Calculated properties

crystal, case, functional, result
gaseous Si(OMe)3(OiPr)⁺, "doublet, cation of: isopropoxytrimethoxysilane", ωB97X-D3(BJ), highest Hirshfeld spin population on one methoxo ligand 0.03; Hirshfeld spin population on the isopropoxo ligand 0.93
gaseous Si(OMe)3(OAc)⁺, "doublet, cation of: (acetato)trimethoxysilane", ωB97X-D3(BJ), highest Hirshfeld spin population on one methoxo ligand 0.37; Hirshfeld spin population on the acetato ligand 0.61